| compound | symmetry | method | remark | result |
|---|---|---|---|---|
| Rb<sub>2</sub>KWCl<sub>8</sub> | P-1, triclinic | r2SCAN+U+rVV10 | - | magnetic moment 0.08 Bohr magnetons per atom |
| RbLiBiF6 | P-31c | DFT (r2SCAN) | - | unsigned quadrupole coupling constant (QCC) of Li 0.042 MHz; highest NQR transition frequency for Li 0.021 MHz; EFG tensor eigenvalue V<sub>zz</sub> for Bi 6.55 ×10²¹ V/m²; asymmetry parameter of the electric field gradient at Bi 0.00; unsigned quadrupole coupling constant (QCC) of Bi 66.8 MHz; highest NQR transition frequency for Bi 11.1 MHz |
| MgRhCuGa | Pmmm, orthorhombic | DFT (r2SCAN) | - | density of states at the Fermi level 0.45 per eV per atom |
| NaTlBr<sub>2</sub> | R-3m, rhombohedral | r2SCAN+rVV10 | - | energy separation ΔE to the next valence band 1.03 eV |
| Sc<sub>5</sub>Ru<sub>3</sub> | P6<sub>3</sub>/mcm, hexagonal | DFT (r2SCAN) | - | unscreened Drude plasma energy 2.66 eV; lowest principal unscreened plasma frequency 2.20 eV; lowest volume plasmon energy E<sub>p</sub> 9.97 eV; total solar absorptance of an opaque surface 41 %; luminous transmittance T<sub>lum</sub> for a 10 nm thin film 16 %; bandwidth of hyperbolic dispersion 0.00 eV |
| LiMgPtAl | F-43m, cubic | DFT (r2SCAN) | - | unscreened Drude plasma energy 7.62 eV; lowest volume plasmon energy E<sub>p</sub> 6.88 eV; quasi-static Q<sub>LSPR</sub> (−ε<sub>1</sub>/ε<sub>2</sub>) at 633 nm 3.7; total solar absorptance of an opaque surface 21 %; luminous transmittance T<sub>lum</sub> for a 10 nm thin film 64 %; mean imaginary part of the interband dielectric function from 800 to 2500 nm 18 |
| La<sub>3</sub>Zn<sub>2</sub>Ga<sub>9</sub> | Immm, orthorhombic | DFT (r2SCAN) | - | bulk modulus B<sub>0</sub> 73 GPa |
| Bi<sub>5</sub>Os<sub>2</sub>O<sub>12</sub> | C2/m, monoclinic | hybrid DFT (HSE06) | - | theoretical E<sub>g</sub> (direct) 1.02 eV |
| Fe5Co6Zn | Immm | DFT (r2SCAN) | - | enthalpy of formation -0.18 eV atom⁻¹ |
| Sr5Au2N2 | C2/m | r2SCAN+rVV10 | metallic, and in good metals electrons carry most of the heat | K/G 2.44; longitudinal wave velocity 3.11 km s⁻¹; shear sound velocity 1.60 km s⁻¹; mean sound velocity v<sub>m</sub> 1.79 km s⁻¹; Debye temperature θ<sub>D</sub> 174 K; theoretical minimum κ<sub>L</sub> 0.37 W/(m·K) |
| NaOs<sub>2</sub>O<sub>2</sub>Cl<sub>6</sub> | Immm, orthorhombic | r2SCAN+rVV10 | - | volume per atom 19.9 Å³ per atom |
| TlNiRuCl<sub>6</sub> | P312, trigonal | r2SCAN+U+rVV10 shifted to the HSE06 gap | - | theoretical optical absorption onset relative to E<sub>g</sub> 0.12 eV; direct-transition absorption onset at α = 10 × 10⁴ cm⁻¹ 3.53 eV; linear absorption coefficient (direct transitions, 589 nm) 5.4 per μm; photovoltaic efficiency limit of a 0.5 μm film from direct optical transitions 17.0 % |
| Ruddlesden–Popper Sr<sub>2</sub>LaMn<sub>2</sub>O<sub>7</sub> | - | r2SCAN+U | - | d<sub>NN</sub>(Mn–O) 1.90 Å; d<sub>NN</sub>(Sr–O) 2.47 Å; d<sub>NN</sub>(La–O) 2.67 Å |
| Ta<sub>4</sub>VSi<sub>3</sub> | I4/mcm, tetragonal | DFT (r2SCAN) | - | bulk modulus B<sub>0</sub> 225 GPa |
| RaZn<sub>2</sub>As<sub>2</sub> | I4/mmm, tetragonal | r2SCAN shifted to the HSE06 gap | - | n(E ⊥ c) at 589 nm 3.76; real part of the refractive index for E ∥ c at 589 nm 3.90 |
| Li<sub>2</sub>YbGeOS<sub>3</sub> | Cm, monoclinic | DFT (r2SCAN) | - | d<sub>NN</sub>(Ge–O) 1.78 Å; d<sub>NN</sub>(Li–O) 1.99 Å; d<sub>NN</sub>(Ge–S) 2.21 Å; d<sub>NN</sub>(Yb–O) 2.33 Å |